Simulation summary

Q: What does r2SCAN give for C15 Laves phase Pd2Ba?
A: The K0 is 82 GPa.

Task: estimate the HSE06 with spin-orbit coupling where it matters, at 300 K result for AlCdCuS3 in Cm.
Answer: hole density-of-states effective mass (HSE06) 2.92 m_0

Q: What does r2SCAN give for the (11-2) face of HfSc5N4 in C2/m?
A: The surface energy per unit area is 1.36 J m⁻².

Q: What does HSE06 give for PtGeSe in Pca21?
A: The theoretical minimum direct band gap is 1.54 eV.